the (1 0 0) tetragonal intermetallic Pt2Ni surface (space group I4/mmm, #139) (5.4 Å film) was studied in DFT-HSE06, where its total magnetic moment per atom equals 0.61 μB/atom.

Within vdW-DF, the (11-20) trigonal intermetallic BaCaPt2Ga2 surface (space group P-3m1, #164) (6.6 Å film) (remark: doubtful: it includes the strain energy of another functional's geometry) is found to have a surface formation energy of 0.90 J m-2.

tetragonal intermetallic RuCo2Al3 (space group P4/mmm, #123) was studied in DFT-r2SCAN, where its mean density of states in a window of roughly ±0.2 eV centred on EF equals 0.327 states/eV per atom.

Within DFT-PBEsol, monoclinic intermetallic Mn2Fe3Co2 (space group C2/m, #12) is found to have a bulk modulus B of 222 GPa.

Neutral V_Ti (site 2 of 3) in monoclinic ZrTi3Pt4Si4 (zirconium titanium platinum silicide) (space group Pm, #6) (24-atom cell, from the pure elements) was studied in DFT-r2SCAN, where its E_f equals 3.12 eV.

Within optPBE-vdW, monoclinic SrCuMnTe3 (strontium copper manganese telluride) (space group P21/m, #11) (remark: doubtful: it includes the strain energy of another functional's geometry) is found to have an E_f of -0.62 eV/atom.

Within DFT-HSE06, the (11-20) facet of hexagonal AuCoS2 (gold cobalt sulfide) (space group P63/mmc, #194) (6.6 Å film) is found to have a calculated Eg^dir of 1.244 eV.

Neutral Si_Au in orthorhombic BaAu2SiSe4 (space group I222, #23) (32-atom cell) was studied in DFT-r2SCAN, where its total magnetic moment per cell equals 1 μ_B and its largest on-site spin moment equals 0.186 μ_B.